Computed values

| crystal | symmetry | theory | result |
|---|---|---|---|
| cubic YNaK2F6 | - | diffusion Monte Carlo on cohesion (with LDA's fixed nodes, against r2SCAN) | change in cohesive energy on going from DFT to diffusion QMC 0.09 eV/atom |
| magnesium cadmium tin arsenide (MgCdSn2As4) | I-4 | QSGW | calculated bandgap energy 1.1 eV |